DFT results

According to PBEsol ΔSCF on r2SCAN geometries, the As_Si-C_Si associate in diamond cubic Si (charge -1, atom: As with 3 Si at 2.38 to 2.39 Å and 1 C at 3.02 Å, part of the defect) (remark: such values missed their lab check; one k-point can split like atoms by about 0.3 eV) has an As 3d binding energy minus that of arsenic substituting for silicon in charge state +1 of -1.46 eV.